DFT results

hexagonal Zr6PdGe2 (space group No. 189) | r2SCAN | theoretical E_g: 0.00 eV
rhombohedral SrCdSbBr (space group No. 166) | r2SCAN+rVV10 shifted to the HSE06 gap | long-wavelength refractive index: 2.81 | clamped-ion dielectric permittivity ε(∞): 7.87 | index of refraction at 589 nm: 3.23 | long-wavelength birefringence: 0.249 | birefringence value (Δn) at λ = 589 nm: 0.406 | direct optical absorption onset E_onset at 1 μm⁻¹: 1.57 eV
orthorhombic Sr2Au4Zn5 (space group No. 69) | r2SCAN | heat of formation: -0.49 eV atom⁻¹
tetragonal Y5ScMg4 (space group No. 123) | r2SCAN | EFG V_zz (Sc): 1.00 ×10²¹ V/m² | quadrupole asymmetry parameter for scandium: 0.00 | absolute value of the nuclear quadrupole coupling constant of scandium: 5.34 MHz | max. NQR freq. (Sc): 1.14 MHz
monoclinic Nb4Rh3Pt2 (space group No. 12) | r2SCAN | minimum Nb–Rh interatomic distance: 2.72 angstrom | minimum Nb–Pt interatomic distance: 2.75 angstrom | distance between nearest niobium atoms: 2.76 angstrom
hexagonal La6RhAl2 (space group No. 189) | r2SCAN | magnetization M: 0.00 μB per atom
rhombohedral Y2Zn15Ga2 (space group No. 166) | r2SCAN | density of electronic states at ε_F: 0.21 per eV per atom
Sr4Ca3Sn3N2 (space group Cmmm) | r2SCAN | ⟨q_Bader⟩(Sr): 1.31 e | ⟨q_Bader⟩(Ca): 1.36 e | ⟨q_Bader⟩(Sn): -1.75 e | ⟨q_Bader⟩(N): -2.05 e
MoPt12Cu3 (space group P4/mmm) | r2SCAN | heat of formation: -0.18 eV atom⁻¹
ThB4O8 (space group C2/c) | r2SCAN | EFG V_zz (Th): -37.6 ×10²¹ V/m² | quadrupole asymmetry parameter for thorium: 0.66 | absolute value of the nuclear quadrupole coupling constant of thorium: 2827 MHz | max. NQR freq. (Th): 792 MHz
monoclinic Ag2Mg3Cl8 (space group No. 12) | r2SCAN | ΔE_hull: 15 meV/atom | atomization energy per atom: 3.32 eV atom⁻¹ | ρ: 3.16 g/cm^3
orthorhombic Ta6NbRh (space group No. 38) | r2SCAN | bulk modulus K: 213 GPa
orthorhombic Sm3Mn4Sn4 (space group No. 71) | r2SCAN | Sm 5d PDOS at E_F (states/eV/Sm atom): 0.80 | Mn 3d PDOS at E_F (states/eV/Mn atom): 0.54 | Sn 5s PDOS at E_F (states/eV/Sn atom): 0.012 | Sn 5p PDOS at E_F (states/eV/Sn atom): 0.14
rhombohedral PbAl2Sb2O7 (space group No. 155) | r2SCAN | volume per atom: 16.3 Å³ per atom
monoclinic Fe2Ni6Ga (space group No. 12) | r2SCAN | magnetization M: 1.06 μB per atom
monoclinic FeV2S4 (space group No. 12) | r2SCAN | magnetization M: 0.00 μB per atom